First-principles data

[PBE0-D3(BJ)//ωB97X-D3(BJ)] the product complex of the gas-phase protolysis GaF2I + HI → GaFI2 + HF, singlet (remark: not checked against measurements): relative enthalpy at 298 K (vs. separated reactants) = -79.6 kJ/mol
[r2SCAN-D4//ωB97X-D3(BJ)] intermediate in the gas-phase formation of VH(O)Cl2 and Al(CH3)2Cl from VOCl3 and AlH(CH3)2 via ligand exchange, multiplicity 1, old and new bonds coexisting, off-pathway (remark: not checked against measurements): relative enthalpy at 298 K (vs. separated reactants) = -101.5 kJ/mol